| Compound | System | Theory | Remark | min. Ti-Cl bond distance [Å] | d_max(Ti–Cl) [Å] | Ti–O(surf) bond length [Å] | Ti–F(surf) bond length [Å] | Vertical distance above the highest heavy atom of the adsorbate-free surface [Å] |
|---|---|---|---|---|---|---|---|---|
| fluorinated ZnO(10-10) (wurtzite) with F at 11.9 per nm² | Ti atom (in Cl3Ti; bonded to 3 Cl, and to O and F of the surface) of reacted TiCl4 (split into Cl3Ti (on F, O and Zn) and Cl (on Zn)), surface concentration Γ = 0.75 nm⁻² | r2SCAN+rVV10 | the surface is metastable, as it has a lower form; other products may be lower | 2.18 | 2.61 | 1.80 | 1.86 | 0.2 |